Crystal & Symmetry & Case & Functional & Remark & Result \\
\hline
MoS2 monolayer covered by a parallel-oriented WS2 monolayer in AbA BcB registry & - & sites lettered from the bottom, anions in capitals, strained to a common lattice & rev-vdW-DF2 & not checked against measurements & VBM energy with the top-side vacuum level set to zero -5.633 eV; conduction band edge Ec relative to the vacuum level on the upper side -4.451 eV \\
the aqueous cleavage of the Si-N bond of Si(OSiH3)3-NHSiH3 (a cluster model of silicon oxynitride) by OH⁻ & - & 3 further explicit waters, etchant at 1 mol/L, associative path & ωB97M-V/SMD//B3LYP-D4 & this method missed its lab check; the change with temperature is unreliable; ωB97M-V's Si-N barriers are far below those from measured etch rates & free energy of activation ΔG_act (80 °C, max. rise from reactants or any prior minimum) 52.1 kJ mol⁻¹; common logarithm of the transition-state theory (TST) rate per bond per second in 1 molar etchant at 80 °C 5.2 \\
the gas-phase dissociation ZrCl3(OiPr) → ZrCl2(OiPr) + Cl & - & - & B2GP-PLYP-D3(BJ)//ωB97X-D3(BJ) & not checked against measurements & D_0 5.06 eV \\
the Σ13 (320)[001] symmetric tilt grain boundary in bcc Ta & - & - & r²SCAN & not checked against measurements & ideal work of separation 4.13 J m⁻² \\
short-circuited Ru(0001)/Hf0.5Zr0.5O2(111)/Ru(0001) capacitor with a polar Pca2_1 film & - & 10 cation planes thick, ordered alloy, hcp Ru strained to fit the film, abrupt single-domain model, polarization counted from cubic fluorite, planes counted from the interface that the polarization points away from & r2SCAN+rVV10 & not checked against measurements & g(EF) for cation layer 1 0.091 per eV per cation; g(EF) for cation layer 2 0.0054 per eV per cation; g(EF) for cation layer 3 0.00025 per eV per cation; g(EF) for cation layer 4 1.7e-05 per eV per cation; g(EF) for cation layer 5 9.3e-07 per eV per cation; g(EF) for cation layer 6 8.4e-07 per eV per cation \\
dissociation step *CHC → *CH + *C on the (321) facet of Mo & - & - & rev-vdW-DF2 & this method missed its lab check & activation barrier relative to the adsorbed reactant 1.33 eV \\
aqueous-phase H2PO4⁻-induced Zn–O cleavage of Zn(OH)(H2O)2–OZn(OH)(H2O)2 (a cluster representing an oxide of In, Ga, Zn or Sn, such as IGZO or ITO) & - & 3 further explicit waters, etchant at 1 mol/L, a path on which the metal first binds the new group & ωB97M-V/SMD//B3LYP-D4 & this method missed its lab check; the metal has fewer neighbors than in many solids, so may react far more easily than its film; the metal may hold too few waters; ωB97M-V's barriers on metals are below measured ones; forms with a further bridge, which can be much lower, were left out & gas-phase electronic energy component of the Gibbs free energy of activation at 25 °C 19.5 kJ mol⁻¹; implicit-solvent correction to the activation free energy at 25 °C 8.3 kJ mol⁻¹; ZPE correction to the activation free energy at 25 °C -1.8 kJ mol⁻¹; thermal correction to ΔH‡ at 25 °C (ZPE not included) -3.3 kJ mol⁻¹; contribution of the entropy of activation to ΔG‡ at 25 °C (−TΔS‡) 5.9 kJ mol⁻¹ \\
CH2CO(ads) → CH2(ads) + CO(ads) on RhSi(011) with Si termination, MnP structure type, axes b < a < c & - & - & harmonic transition-state theory on optB88-vdW//rev-vdW-DF2 & the same calculation in rev-vdW-DF2 missed its lab check on barriers & log10 of the forward rate constant in s⁻¹ at 200 °C 5.0; log10 of the forward rate constant in s⁻¹ at 300 °C 6.6; log10 of the forward rate constant in s⁻¹ at 400 °C 7.7; log10 of the site-normalized backward rate constant in s⁻¹ at unit coverages, 300 °C 6.5; log10 of the reaction probability per gas-surface collision at 300 °C 0.0 \\
hydroxylated m-HfO2(-111) with terminal and bridging OH coverages of 2.3 and 2.3 nm⁻², respectively & - & etch step *Hf + *OH + HF(g) + H2O(g) → *Hf-F + H2O(g) + H2O(g) (HF turning OH into H2O, with H2O as the proton's relay), 1.31 nm² cell & RPBE//r2SCAN+rVV10 & not checked against measurements; a better way to the gas may need less; no saddle was found; the barrier from the intact adsorbed state is unknown & overall activation barrier including product desorption (maximum energy increase from any state to a subsequent one) 1.08 eV \\
aluminum nitride (AlN) & - & zinc atom occupying an aluminum lattice site, net spin 2 μB at charge +1 and 1 μB at charge 0 & HSE06 & such values missed their lab check & 0 K emission peak width (FWHM) for capture of a CBM electron by the +1 charge state 0.44 eV \\
Ti at the coincidence boundary between Ru (0001) and 3C-SiC (111) terminated by Si & - & most stable site, one solute atom per 0.76 nm², matched at 4:3 surface cells, rotated by 30°, SiC strained by 1.4% and 1.4% & r²SCAN & an idealized interface, with no sites tried inside the SiC & shortest Ti-C distance from the solute 2.44 angstrom; shortest Ti-Ru distance from the solute 2.66 angstrom; shortest Ti-Si distance from the solute 2.74 angstrom; QTAIM charge of the Ti solute 1.49 e; Hirshfeld spin moment of the Ti solute 0.00 Bohr magnetons; Voronoi atomic volume of segregated Ti 14.5 Å^3 \\
Zr3Al & Pm-3m & interstitial nitrogen atom & RPBE + defect scattering theory & not checked against measurements & specific residual resistivity (dilute limit) 35.5 μΩ cm per at.% \\
pristine (0001) facet of α-phase Al2O3 & - & surface Al atom (bonded to 3 O, and to Cl of the adsorbate; 0.4 Å above the adsorbate-free surface's top heavy atom; one of 2 alike) beside the adsorbed product of the step HfCl3* → HfCl2* + Cl* (earlier: HfCl4 dissociates at its bond to Cl), coverage 0.73 per nm² & r2SCAN ΔSCF on r2SCAN+rVV10 geometries & its lab check passed, but had no case like this; its calibration, in a metal, may not carry over; the product may have lower forms & Al 2p3/2 XPS peak position on a binding-energy scale zeroed at the adsorbate-free surface's vacuum level and calibrated with one measured line 79.12 eV \\
3C-silicon carbide & F-43m & rhenium atom occupying a carbon lattice site & DD-RSH-CAM & a further charge may be stable & max. stable charge state q 3 e; lowest stable charge state q 0.00 e \\
IrCl3/SiH3Cl thermal ALD process for IrSi on Si-terminated IrSi(011) (b < a < c) & - & doses: 10 Pa for 2 s then 100 Pa for 10 s, with 5 s purges & a mean-field microkinetic model on RPBE//rev-vdW-DF2 (worse than guessing on published processes) & this model missed its lab check; growth from the precursor alone may be false; some by-products' volatility is assumed; saturation is unsure, as dense layers rebuild the surface; unlimited, CVD-like growth from an endless supply of gas, off the film's composition & net Ir growth per cycle at 200 °C 170 atoms/nm²; net Si growth per cycle at 200 °C 0.00 atoms/nm²; net Ir growth per cycle at 300 °C 9400 atoms/nm²; net Si growth per cycle at 300 °C 12 atoms/nm²; net Ir growth per cycle at 400 °C 84000 atoms/nm²; net Si growth per cycle at 400 °C 37 atoms/nm² \\
N on O's site with added H near the interface of amorphous Al2O3 on amorphous InGaZnO4 & - & 2.5 Å into the amorphous InGaZnO4 from interface 1 & HSE06 & one site in one model; includes a wider rearrangement of the stack; its depth differs with its charge; the passivant doesn't stay bonded at the defect; not checked against measurements & passivation energy with respect to molecular H2 for EF at midgap of amorphous InGaZnO4 (exothermic < 0) -1.94 eV \\
reaction BCl(NH2)(g) → B(NH2)(g) + Cl(g) & - & - & r2SCAN-D4//ωB97X-D3(BJ) & not checked against measurements & D_0 4.15 eV \\
elementary step SiCl2CH3* + * → SiClCH3* + Cl* on Cu(111) & - & - & rev-vdW-DF2 & this method missed its lab check & activation barrier relative to the adsorbed reactant 0.25 eV \\
low-cristobalite SiO2(101) with 4.9 single silanol groups per square nanometre & - & reaction O-H* + Mo(NtBu)2(NMe2)2 → O-Mo(NtBu)2(NMe2)* + HNMe2 (first ligand exchange), 1.63 nm² cell & rev-vdW-DF2//r2SCAN+rVV10 & not checked against measurements & E_ads before reaction (negative = bound) -1.13 eV; E_rxn (separated products vs. separated reactants) -1.08 eV; reaction energy at the most stable site found, from separated reactants to separated products -1.23 eV; reaction energy from separated reactants to adsorbed products, before desorption -1.47 eV; E_des of the gaseous product 0.39 eV \\
isolated neutral S–Re diatomic system & - & lowest electronic state found, spin-unrestricted & scalar-relativistic MP2 & unlike r2SCAN's & net number of unpaired spins at a separation of 1.8 Å 1 \\
β-silicon nitride & P63/m & interstitial carbon atom, net spin 1 μB at charge -1 and 0 μB at charge -2, in a metastable form at charge -2 & HISS & one vibration describes it poorly; such barriers missed their lab check, and real ones can be far lower & classical electron capture barrier at charge -1 from the configuration coordinate diagram 1.01 eV; activation barrier for capture of an electron at charge -1, Marcus model 0.12 eV; Marcus barrier for hole capture in charge state -2 1.43 eV \\
Sn replacing Ga near the interface of an amorphous Al2O3 layer on amorphous InGa3Zn2O8 & - & 6.3 Å into the amorphous InGa3Zn2O8 from interface 1 & HISS & one site in one model; shallow levels aren't counted & stable charge q between the valence and conduction band edges of a-InGa3Zn2O8 1 e \\
NH bound to the Si-terminated (210) face of TiSi (unit cell with b < c < a) & - & - & rev-vdW-DF2 & this method missed its lab check & energy of formation from NH3(g) and H2(g) -0.94 eV \\
Si0.5Ge0.5(100)(2×1) with two H per dimer (one on each atom) & - & etch step H2O2(g) → H2O (near the surface, with no covalent bond to it) + O (on the site's neighbour Si and a further Ge), with the surface's Si-Ge parted (the first reaction of H2O2 near the Si-Si back bond of (*Ge)(*GeH)(*Si)SiH), at a site with one Si that starts bonded to Si at 2.36, Si at 2.36, Si at 2.39 and Ge at 2.41 Å, 1.22 nm² cell & r2SCAN+rVV10 & this method missed its lab check on barriers; another bond may react more easily; one random arrangement of the alloy & forward barrier from the adsorbed state 0.70 eV; ΔETS vs. isolated reactants 0.39 eV; reverse barrier height 4.63 eV; effective activation energy Ea,eff (greatest rise from any state to any later state) 0.70 eV \\
gas-phase dissociation B(iPr)Cl2 → BCl2 + iPr & - & - & r2SCAN-D4//ωB97X-D3(BJ) & not checked against measurements & D_0 3.80 eV \\
dititanium nitride (Ti2N) & P42/mnm & cobalt diffusion via vacancies, on Ti's site, paired with a vacancy of Ti & optB86b-vdW on r2SCAN geometries & not checked against measurements & solute–vacancy binding enthalpy at 0 K (positive when the pair is bound) 0.57 eV \\
t-phase Hf0.5Zr0.5O2 (space group P42/nmc) & - & stress-free, one quasi-random Hf16Zr16O64 cell & HSE06 on r2SCAN+rVV10 geometries & the same calculation in r2SCAN+rVV10 missed its lab check & E − E_Pca2_1 54.2 meV per formula unit \\
gaseous ZrS & - & name: zirconium monosulfide & PBE0-D3(BJ)//ωB97X-D3(BJ) & a ground state's spin is unsure & singlet–triplet electronic energy gap (ET − ES) -0.09 eV \\
trisilylamine adsorbed on Si(111), with one H on each top Si atom & - & coverage 0.87 per nm², intact & r2SCAN+rVV10 & - & d_min(Si_ads···H_surf), nonbonded 3.08 angstrom \\
clean W(110) & - & N atom (bonded to 2 C and Hf, and to W of the surface; one of 3 alike) of intact adsorbed HfCp(NMe2)3, coverage 0.88 per nm² & r2SCAN on r2SCAN+rVV10 geometries & - & Bader effective charge of nitrogen in the ground state -1.29 e; Q_Bader of N (final state, incl. core-hole charge) -1.23 e; change in adsorbate Bader electron population from the ground state to the core-hole state (overestimates electron transfer) 0.62; initial-state ΔBE(N 1s) range across like atoms (max − min) 0.20 eV \\
oxygen vacancy (V_O) close to the interface between amorphous SiO2 and amorphous InGaZnO4 (model 2) & - & 4.4 Å into the amorphous SiO2 from interface 1, at a site bonded to 2 Si & HSE06 & one site in one model & net spin moment, q = +2 0.00 Bohr magnetons; shortest Si-Si distance across the vacancy in charge state +2 4.43 angstrom \\
HfMo2 & Fd-3m & averaged over orientations, single crystal with fully diffuse surfaces & r2SCAN with spin–orbit coupling + a Boltzmann size-effect model & not checked against measurements; its bulk resistivity comes from a calculation that missed its lab check & 295 K resistivity of a square nanowire, 5 nm × 5 nm cross-section 35.9 μΩ·cm; 295 K resistivity of a square nanowire, 10 nm × 10 nm cross-section 23.9 μΩ·cm; 295 K resistivity of a square nanowire, 20 nm × 20 nm cross-section 17.8 μΩ·cm; 295 K resistivity of a square nanowire, 50 nm × 50 nm cross-section 14.2 μΩ·cm \\